[r2SCAN+rVV10] (111)-oriented bixbyite In₂O₃ with 3.4 oxygen atoms per nm² of its clean surface exchanged for fluorine at 2 F per O, in-plane supercell area: 1.78 nm2 (remark: a rebuilt layer, which a real surface needn't reach; from a provisional projection): mean F-In ICOHP (added F bonded to 2 In) = -3.23 eV, mean F-In bond order ICOBI (added F bonded to 2 In) = 0.32